Computed values

| compound | symmetry | theory | result |
|---|---|---|---|
| monoclinic ScLi₅O₄ | P2/m | r2SCAN | average atomic basin volume of lithium from Bader analysis 2.9 Å3; average atomic basin volume of scandium from Bader analysis 8.4 Å3; average atomic basin volume of oxygen from Bader analysis 16.2 Å3 |
| hexagonal Rh₃Ba₅N₃ | P-62m | r2SCAN | formation energy from the elements -0.55 eV per atom |